Formula & Space group & System & Functional & Remark & Result \\
\hline
AuSnSb & F-43m & - & DFT (PBEsol) & - & density of states within about 0.2 eV of the Fermi level 0.359 states/eV per atom; mean Fermi velocity 6.619 10⁵ m/s; shear modulus (Hill average) 14.95 GPa; Young's modulus (Hill average) 42.19 GPa; elastic constant C11 116.7 GPa; elastic constant C12 59.65 GPa \\
VSe & P63/mmc & -1% uniaxial strain along [0001] & WC & not the ground state & density of states within about 0.2 eV of the Fermi level 0.943 states/eV per atom; mean Fermi velocity 2.406 10⁵ m/s; spin polarisation near the Fermi level 58.09 %; largest spin moment on one atom 2.228 μB \\
Ti3WC4 & Pmm2, orthorhombic & - & r2SCAN+SOC & - & density of states within about 0.2 eV of the Fermi level 0.695 states/eV per atom \\
HfTi2Zn & P4/mmm & - & TM & - & density of states within about 0.2 eV of the Fermi level 1.022 states/eV per atom \\